DFT results

OsBaO3 in Pm-3m, at 4 GPa; r2SCAN; lowest zone-center optical phonon frequency (negative if imaginary) 133.3 cm-1
Cu4AuZr in F-43m, +1.6% biaxial strain in the (111) plane; PET-MAD-S 1.6 (machine-learned potential); lowest zone-center optical phonon frequency (negative if imaginary) 97.68 cm-1
Co2LiSi in Fm-3m, on the lattice of LiRh2Si; AM05; lowest zone-center optical phonon frequency (negative if imaginary) 180.4 cm-1
ZnNiBaBr6 in P312; WC; lowest zone-center optical phonon frequency (negative if imaginary) 32.01 cm-1